Calculated properties

Q: What does r2SCAN give for V_O near the a-HfO2/a-InGaZnO4 interface (1.4 Å into the amorphous InGaZnO4 from interface 1, at a site bonded to 1 Ga + 2 Zn) (remark: one site in one model; one charge is only metastable; the glass itself may hold the carrier; includes a wider rearrangement of the stack; the carrier is trapped on other atoms nearby; not converged with the cell's size; a lower structure may be missing; the same calculation in HSE06 missed its lab check)?
A: The (+2/0) charge transition level above the VBM of amorphous InGaZnO4 is 2.33 eV.

Task: estimate the PBEsol result for interstitial O in a stack of amorphous HfO2 between TiN(111) electrodes with 5.2 more O per nm² (2.5 Å inside the electrode from interface 1, 8.6×10¹³ per cm²) (remark: one site in one model; only metastable here; includes a wider rearrangement of the stack; the oxide holds a little charge at the Fermi level; only its sign was checked against measurements).
Answer: Δφbn (positive if EWF rises) -0.04 eV

Q: What does r2SCAN give for an O atom (bonded to 1 In and 3 Zn; 3.62 Å from the defect) at an O vacancy holding two H (charge +2; as one H on metal and a hydroxyl; the missing O was bonded to 3 In; nearest metals In at 2.0 Å, In at 2.3 Å, In at 2.6 Å, In at 2.9 Å and In at 3.3 Å) in amorphous In-Ga-Zn-O (In:Ga:Zn = 5:1:6) (remark: such values missed their lab check; a learned potential made the glass)?
A: The nuclear quadrupole coupling constant C_Q of ¹⁷O is 1.50 MHz and the ηQ is 0.73.

Task: estimate the ωB97X-D3(BJ) result for the reactant complex of the gas-phase insertion Si(CH3)3(N(CH3)2) + SiF2 → CH3N(CH3)Si(CH3)2SiF2CH3 (singlet).
Answer: silicon–carbon distance for the bond that the reaction cleaves 1.86 Å, Mayer bond order for the silicon–carbon bond that undergoes cleavage in the reaction 1.20, interatomic distance for the Si-Si bond made in the reaction 3.15 Å, MBO(Si–Si) for the bond made in the reaction 0.06, Si-C bond distance (bond that forms during the reaction) 3.46 Å and Mayer bond order of the new Si–C bond made by the reaction 0.00

Task: estimate the PBEsol result for the band of the Ge-H stretch of GeH2 bonded to two Si (the lower in wavenumber of 2 such; one mode per cell) at the reacting site before the step H* + H* → H2(g) (with one atom from each of two neighbouring top atoms that aren't dimerised (SiH-H and GeH-H); each site atom also has an outer H) on H-covered Si(001)-2×1 (2.4 nm² cell).
Answer: harmonic vibrational wavenumber ν̃ 2003 cm⁻¹

Q: What does HSE06 give for Ge on In's site next to N on O's site in bixbyite In2O3 [Ia-3] (charge +3, spin 1/2, on the In site with 6 O at a mean 2.19 Å, about C1 symmetry, nucleus: Ge with 4 O at 1.84 to 1.93 Å and 1 N at 1.87 Å, part of the defect, 1.87 Å from the atom with the most spin) (remark: the isotropic part lacks core polarization)?
A: The a_iso(⁷³Ge) is 20.9 MHz and the anisotropic ⁷³Ge hyperfine coupling constant b (A∥ = a + 2b) is 0.53 MHz.

Q: What does B2GP-PLYP-D3(BJ)//ωB97X-D3(BJ) give for the gas-phase dissociative ionization e⁻ + LaMeCl2 → LaCl2⁺ + CH3 + 2 e⁻ (remark: not checked against measurements)?
A: The thermodynamic threshold energy at 0 K is 8.61 eV.

Q: What does DD-PBE0 on HSE06 geometries give for Mg on Al's site next to interstitial H in alpha-Al2O3 [R-3c] (charge +2, spin 1, about C1 symmetry, nucleus: O with 3 Al at 1.88 to 2.00 Å, 2.72 Å from the atom with the most spin)?
A: The Fermi contact hyperfine coupling a_iso of ¹⁷O is -29.4 MHz, the oxygen-17 anisotropic hyperfine constant b, defined by A∥ = a + 2b is -62.9 MHz, the ¹⁷O NQCC is -13.2 MHz and the net unpaired spin inside the atomic Voronoi polyhedron is 0.813 electrons.

Task: estimate the transition-state theory on rev-vdW-DF2//r2SCAN+rVV10 result for RuO4 adsorbed on a full inhibitor layer of butanoic acid (bound by nPrCOOH + OH* → C4H7O2* + H2O; 3.4 per nm²) on amorphous SiO2 with 4.1 OH per nm² (1.45 nm² cell, gas at 10 Pa) (remark: not checked against measurements; one patch of a glass that a learned potential made; the slab has a lower form; with estimated vibrations).
Answer: log₁₀ of the equilibrium fractional surface coverage of the undissociated molecule at 250 °C, reactions excluded -8.3

Q: What does HISS give for an O vacancy near an interface of the HfO2/SiO2/Si(001) stack (2.6 Å into the amorphous SiO2 from interface 1, the upper (001) face of Si against SiO2, total charge 0, reaction: among the atoms of Si-Si + HF, a step that breaks F-H and forms Hf-O, O-Hf, Si-H and Si-F) (remark: one path at one site in one model; a more direct path may be much lower; the reactants have a lower arrangement; not checked against measurements)?
A: The activation energy of the forward reaction is 0.87 eV.

Task: estimate the r2SCAN+rVV10 result for Sb_In in zincblende indium arsenide.
Answer: Q_Bader(Sb), q = +2 0.61 e

Task: estimate the r2SCAN+rVV10 result for the reaction SiMe2(C2H4CF3)(NMe2) → SiMe2(C2H4CF3)* + NMe2* (SiMe2(C2H4CF3)(NMe2) = (dimethylamino)dimethyl(3,3,3-trifluoropropyl)silane) on bare tungsten(110) (1.13 nm² cell) (remark: this method missed its lab check on barriers; a lower path may exist; crowded by its periodic images).
Answer: activation energy from the adsorbed state 0.61 eV and ETS relative to the separated reactants -0.93 eV